First-principles data

crystal	symmetry	method	result
Cu3(TeO3)Cl3	P-1, #2	DFT (r2SCAN)	electron DOS effective mass 8.4 m_0; electron effective density of states (Nc) at 300 K 6.1e+20 cm^-3; gap to the next-higher conduction band in the same spin channel 0.00 eV; effective mass of a hole (m*h) 22 m_0; effective hole mass for density of states calculations 11 m_0; hole effective density of states (Nv) at 300 K 9e+20 cm^-3
RbTl2UBr8	P2/m	r2SCAN+rVV10	electron DOS effective mass 14 m_0; electron effective density of states (Nc) at 300 K 1.3e+21 cm^-3; gap to the next-higher conduction band in the same spin channel 0.00 eV; effective mass of a hole (m*h) 5.5 m_0; effective hole mass for density of states calculations 7.8 m_0; hole effective density of states (Nv) at 300 K 5.5e+20 cm^-3
CdSiO3	C2/c, #15	DFT (r2SCAN)	electron DOS effective mass 0.39 m_0; electron effective density of states (Nc) at 300 K 6.1e+18 cm^-3; CB1–CB2 separation 2.50 eV; effective mass of a hole (m*h) 3.8 m_0; effective hole mass for density of states calculations 8.7 m_0; hole effective density of states (Nv) at 300 K 6.5e+20 cm^-3
Li4ZnReO6	C2, #5	DFT (r2SCAN)	electron DOS effective mass 5.4 m_0; electron effective density of states (Nc) at 300 K 3.2e+20 cm^-3; gap to the next-higher conduction band in the same spin channel 0.21 eV; effective mass of a hole (m*h) 6.5 m_0; effective hole mass for density of states calculations 13 m_0; hole effective density of states (Nv) at 300 K 1.1e+21 cm^-3
Zn2PaPuO8	Cmmm, #65	DFT (r2SCAN)	electron DOS effective mass 3.5 m_0; electron effective density of states (Nc) at 300 K 1.6e+20 cm^-3; gap to the next-higher conduction band in the same spin channel 0.01 eV; E_CBM(opposite spin) − E_CBM 0.17 eV; effective mass of a hole (m*h) 1.9 m_0; effective hole mass for density of states calculations 4.2 m_0
Mn2(HPO3)F2	Pnma, #62	r2SCAN+U	electron DOS effective mass 1.5 m_0; electron effective density of states (Nc) at 300 K 4.6e+19 cm^-3; gap to the next-higher conduction band in the same spin channel 0.24 eV; effective mass of a hole (m*h) 21 m_0; effective hole mass for density of states calculations 21 m_0; hole effective density of states (Nv) at 300 K 2.4e+21 cm^-3
H3BO3	P32, #145	r2SCAN+rVV10	electron DOS effective mass 0.57 m_0; electron effective density of states (Nc) at 300 K 1.1e+19 cm^-3; CB1–CB2 separation 1.68 eV; effective mass of a hole (m*h) 12 m_0; effective hole mass for density of states calculations 20 m_0; hole effective density of states (Nv) at 300 K 2.2e+21 cm^-3
NaEuPO4	Cmcm, #63	DFT (r2SCAN)	electron DOS effective mass 0.29 m_0; electron effective density of states (Nc) at 300 K 3.9e+18 cm^-3; gap to the next-higher conduction band in the same spin channel 0.73 eV; E_CBM(opposite spin) − E_CBM 0.22 eV; effective mass of a hole (m*h) 16 m_0; effective hole mass for density of states calculations 14 m_0
BaB4Se7	Pmn21	DFT (r2SCAN)	electron DOS effective mass 1.9 m_0; electron effective density of states (Nc) at 300 K 6.7e+19 cm^-3; CB1–CB2 separation 0.05 eV; effective mass of a hole (m*h) 0.82 m_0; effective hole mass for density of states calculations 1.1 m_0; hole effective density of states (Nv) at 300 K 3.1e+19 cm^-3
Li3HfV2S6	C2/m, #12	DFT (r2SCAN)	electron DOS effective mass 13 m_0; electron effective density of states (Nc) at 300 K 1.1e+21 cm^-3; gap to the next-higher conduction band in the same spin channel 0.82 eV; effective mass of a hole (m*h) 2.8 m_0; effective hole mass for density of states calculations 2.8 m_0; hole effective density of states (Nv) at 300 K 1.2e+20 cm^-3
Tl3U2NpS6	C2/m	r2SCAN+rVV10	electron DOS effective mass 2.1 m_0; electron effective density of states (Nc) at 300 K 7.8e+19 cm^-3; gap to the next-higher conduction band in the same spin channel 0.08 eV; effective mass of a hole (m*h) 0.38 m_0; effective hole mass for density of states calculations 1.7 m_0; hole effective density of states (Nv) at 300 K 5.7e+19 cm^-3
Na2MnHfTe4	P2/m, #10	r2SCAN+rVV10	electron DOS effective mass 1.4 m_0; electron effective density of states (Nc) at 300 K 4e+19 cm^-3; gap to the next-higher conduction band in the same spin channel 0.38 eV; effective mass of a hole (m*h) 0.64 m_0; effective hole mass for density of states calculations 1.3 m_0; hole effective density of states (Nv) at 300 K 3.6e+19 cm^-3